First-principles data

* B2 PdAl, (001) biaxial strain, ε = +0.8%: DFT-LDA (remark: doubtful: the k-mesh, or the interpolation on it, may be too coarse) E(ε) − E(0) 0.296 meV atom⁻¹, mean in-plane normal stress in the tension-positive convention 0.685 GPa
* rock-salt calcium oxide, uniaxial [110] strain of +1.2%: PET-OMAD-S (machine-learned potential) E(ε) − E(0) 1.082 meV atom⁻¹, stress along the uniaxial loading direction (positive for tension) 2.167 GPa